We ran DFT-HSE06 on Y$_{5}$CoLi$_{4}$ (#123) and found that its D(E) averaged from about 0.2 eV below to about 0.2 eV above E$_{F}$ is 0.700 states/eV per atom, its spin polarization near the Fermi level is -2.43 % and its largest atomic spin magnetic moment is 1.758 μB.